Simulation summary

Within r²SCAN+U, Tl2Mn(H2P2O7)2(O2) (space group C2/m) (remark: the magnetic order is undecided) is found to have a largest local moment of 3.93 μ_B, a saturation magnetisation μ_0M_s of 0.10 T, an unsigned degree of spin polarisation at E$_{F}$ of 100 % and an energy by which FM order is favored over the best competing order of 1 meV per magnetic atom.
Cu$_{2}$NiMnO$_{4}$ (space group P2/m, no. 10) was studied in r²SCAN+U, where its largest local moment equals 2.78 μ_B and its unsigned degree of spin polarisation at E$_{F}$ equals 22 %.